Simulation summary

| Compound | Space group | Theory | Result |
|---|---|---|---|
| La5Ir2AuIn2 | P4/mbm | r²SCAN | La–Ir nearest-neighbor distance 2.82 angstrom; Ir–In nearest-neighbor distance 3.04 angstrom; La–Au nearest-neighbor distance 3.26 angstrom |
| monoclinic SrAlH$_{4}$I | No. 12 | r²SCAN | Al–H nearest-neighbor distance 1.60 angstrom; Sr–H nearest-neighbor distance 2.38 angstrom; H–I nearest-neighbor distance 3.35 angstrom |
| rhombohedral Pb$_{2}$BiI | No. 166 | r2SCAN+rVV10 | Pb–Bi nearest-neighbor distance 3.18 angstrom; Pb–I nearest-neighbor distance 3.48 angstrom |
| MgPd6Bi | P4/mmm | r²SCAN | shortest Pd–Pd bond length 2.76 angstrom; Mg–Pd nearest-neighbor distance 2.81 angstrom; Pd–Bi nearest-neighbor distance 2.83 angstrom |